First-principles data

compound & symmetry & method & mean atomic volume [A^3/atom] \\
\hline
monoclinic LaTa$_{5}$N$_{4}$ & C2/m, No. 12 & r2SCAN meta-GGA & 13.7 \\